CaMgF4 (P4/mmm, no. 123) / DFT-PBE (remark: doubtful: the cell and its end members may not have kept one structure) / excess enthalpy over a mechanical mixture of Fm-3m CaF2 and Fm-3m MgF2 45.91 meV/atom
Ca3MgF8 (Pm-3m, no. 221) / MACE-MPA-0 (machine-learned potential) (remark: doubtful: the cell and its end members may not have kept one structure) / excess enthalpy over a mechanical mixture of Fm-3m CaF2 and Fm-3m MgF2 32.10 meV/atom